DFT results

| Crystal | Space group | Functional | Remark | Result |
|---|---|---|---|---|
| cubic IrNbSi | F-43m, No. 216 | PET-OMat-S (machine-learned potential) | - | longitudinal sound velocity v_l (polycrystalline) 5.769 km/s; shear sound speed (polycrystalline) 3.063 km/s; Θ_D (elastic) 391.9 K |
| tetragonal AuRbC2 | P42/mmc, No. 131 | GGA-PBEsol | - | cell volume per atom 26.4 Å³/atom |
| monoclinic Nb3Ba2O8 | C2/m, No. 12 | PET-OMat-S (machine-learned potential) | without LO-TO splitting | highest Γ-point phonon frequency 591 cm⁻¹ |
| tetragonal Al5PtCu4 | P4/mmm, No. 123 | PET-OMat-S (machine-learned potential) | - | cell volume per atom 13.6 Å³/atom |